Calculated properties

| Compound | Space group | Case | Theory | Result |
|---|---|---|---|---|
| orthorhombic Ba2CoInO5 | Imma | double counting: following, kelvin: 600 | PBEsol+DMFT at 600 K with no U on the anions, paramagnetic | paramagnet's gap by DMFT 0.6 eV; paramagnet's largest lasting local moment along one axis by DMFT 3.4 μB; largest instantaneous local moment along one axis by DMFT 3.46 μB |
| trigonal NaTi2Se3 | P-3m1 | double counting: fixed, kelvin: 600 | PBEsol+DMFT at 600 K with a fixed double counting, paramagnetic | paramagnet's gap by DMFT 0.0 eV; mass enhancement by DMFT 2.0; electronic heat capacity coefficient γ by DMFT, per formula unit 36.3 mJ/(mol K²); paramagnet's largest lasting local moment along one axis by DMFT 0.8 μB; largest instantaneous local moment along one axis by DMFT 1.72 μB |
| rhombohedral LaCo3 | R-3m | double counting: fixed, kelvin: 600 | PBEsol+DMFT at 600 K with a fixed double counting, paramagnetic | paramagnet's gap by DMFT 0.0 eV; mass enhancement by DMFT 2.3; electronic heat capacity coefficient γ by DMFT, per formula unit 72.3 mJ/(mol K²); paramagnet's largest lasting local moment along one axis by DMFT 0.8 μB; largest instantaneous local moment along one axis by DMFT 1.62 μB |
| AcNiO3 | Pm-3m | double counting: following, kelvin: 600 | PBEsol+DMFT at 600 K, paramagnetic | paramagnet's gap by DMFT 0.0 eV; mass enhancement by DMFT 2.7; electronic heat capacity coefficient γ by DMFT, per formula unit 8.0 mJ/(mol K²); paramagnet's largest lasting local moment along one axis by DMFT 0.5 μB; largest instantaneous local moment along one axis by DMFT 1.35 μB |